Computed values

r2SCAN+rVV10 predicts that the NbSe₂(0001)/Bi₂O₃(010) interface (remark: this method failed a lab check: work of separation) has a work of separation (WoS) of 0.300 J m⁻².
r2SCAN+rVV10 gives the Ag(111)/Ca₃V₂O₈(112̄) interface (remark: this method failed a lab check: work of separation) a work of separation (WoS) of 0.674 J m⁻².
r2SCAN+rVV10 gives C2/c LaNbO4(010) on Pca21 HfO2(210) a work of separation (WoS) of 1.92 J m⁻², a minimum interfacial distance of 2.14 angstrom and an interfacial dipole of -0.0671 eV.
r2SCAN+rVV10 predicts that P6/mmm YSi2(10-10) on I4/mcm Fe2B(101) has a work of separation (WoS) of 3.68 J m⁻², a minimum interfacial distance of 2.10 angstrom and a work function difference (YSi₂ minus Fe₂B) of 0.415 eV.
r2SCAN+rVV10 gives rock salt-structured KCl(110) covered by Co(0001) (remark: this method failed a lab check: a work of adhesion's change between two substrates) an interfacial cleavage energy of 0.510 J m⁻², an adhesion energy Wad (capped at twice the metal's surface energy) of 0.507 J m⁻² and a wetting angle of 143 degrees.
r2SCAN+rVV10 predicts that the Pt(110)/BAs(110) interface (remark: this method failed a lab check: work of separation) has a work of separation (WoS) of 3.35 J m⁻².
r2SCAN+rVV10 predicts that the BaZnF₄(010)/MoSe₂(0001) interface has a work of separation (WoS) of 0.309 J m⁻², a minimum interfacial distance of 3.03 angstrom and an interfacial dipole of -0.115 eV.
r2SCAN+rVV10 predicts that Fm-3m Al(110) on P4/mmm MnPt(110), fit 3 has a work of separation (WoS) of 3.16 J m⁻², a minimum interfacial distance of 2.39 angstrom and a work function difference (Al minus MnPt) of -0.471 eV.
r2SCAN+rVV10 predicts that the TiSb₂(112)/Nb₂O₅(100) interface (remark: this method failed a lab check: work of separation) has a work of separation (WoS) of 1.02 J m⁻².
r2SCAN+rVV10 predicts that the Ca₂AsI(101̄4)/tetragonal BaTiO₃(100) interface has a work of separation (WoS) of 1.02 J m⁻², a minimum interfacial distance of 2.27 angstrom and an interfacial dipole of 0.195 eV.
r2SCAN+rVV10 gives the BaTe₂(101)/Cu₂HgGeS₄(001) interface a work of separation (WoS) of 0.640 J m⁻², a minimum interfacial distance of 2.51 angstrom and an interfacial dipole of -0.575 eV.
r2SCAN+rVV10 gives the KZnF₃(100)/SrTiO₃(100) interface a work of separation (WoS) of 1.94 J m⁻², a minimum interfacial distance of 1.97 angstrom and an interfacial dipole of 1.61 eV.
r2SCAN+rVV10 predicts that the Ge(111)/CaH₂(001) interface has a work of separation (WoS) of 1.17 J m⁻², a minimum interfacial distance of 1.62 angstrom and an interfacial dipole of 1.05 eV.
r2SCAN+rVV10 predicts that P63/mmc Ti2AlN(0001) on F-43m BeSe(110) (remark: this method failed a lab check: work of separation) has a work of separation (WoS) of 2.26 J m⁻².
r2SCAN+rVV10 gives the YbSi₂(112̄1)/Ga₂AsP(100) [zincblende (110)] interface, lattice match 2 (remark: this method failed a lab check: work of separation) a work of separation (WoS) of 1.25 J m⁻².
r2SCAN+rVV10 gives Ia-3 Dy2O3(110) on R-3m GaGeTe(0001) a work of separation (WoS) of 0.389 J m⁻², a minimum interfacial distance of 2.97 angstrom and an interfacial dipole of -0.154 eV.
r2SCAN+rVV10 gives the FeRh(110)/Cu₃VS₄(110) interface (remark: this method failed a lab check: work of separation) a work of separation (WoS) of 1.85 J m⁻².
r2SCAN+rVV10 predicts that the Cu₃Sn(001)/YGe(001) interface has a work of separation (WoS) of 1.62 J m⁻², a minimum interfacial distance of 2.58 angstrom and a work function difference (Cu₃Sn minus YGe) of 1.42 eV.
r2SCAN+rVV10 predicts that the NdSb(100)/Ca₂SnO₄(101) interface (remark: this method failed a lab check: work of separation) has a work of separation (WoS) of 0.871 J m⁻².
r2SCAN+rVV10 gives the monoclinic MoO₂(101̄)/MgPd(110) interface a work of separation (WoS) of 1.44 J m⁻², a minimum interfacial distance of 1.94 angstrom and a work function difference (MoO₂ minus MgPd) of 0.532 eV.
r2SCAN+rVV10 gives the InAs(110)/MgSc₂S₄(110) interface a work of separation (WoS) of 0.658 J m⁻², a minimum interfacial distance of 2.54 angstrom and an interfacial dipole of 0.00205 eV.
r2SCAN+rVV10 gives P63/mmc Ru(10-10) on P-6m2 WC(10-10) a work of separation (WoS) of 5.54 J m⁻², a minimum interfacial distance of 1.90 angstrom and a work function difference (Ru minus WC) of -0.722 eV.
r2SCAN+rVV10 gives the TiGa₃(001)/TiH₂(101) interface a work of separation (WoS) of 2.60 J m⁻², a minimum interfacial distance of 1.86 angstrom and a work function difference (TiGa₃ minus TiH₂) of 0.206 eV.
r2SCAN+rVV10 predicts that the FeP₂(010)/V₂O₅(001) interface has a work of separation (WoS) of 1.02 J m⁻², a minimum interfacial distance of 1.55 angstrom and an interfacial dipole of -2.10 eV.